Computed values

crystal  case  method  volume per cation [Å^3]  average anion off-centring along the polar direction, relative to the fluorite sites [Å]  (σxx + σyy)/2 with z along the plane normal, tensile positive [GPa]
polar orthorhombic ZrO2 with Ce substituting for 6.25% of the cations  (111) film, in-plane biaxial strain +3%, a single quasi-random Zr30Ce2O64 configuration  r2SCAN+rVV10  35.55  0.228  8.0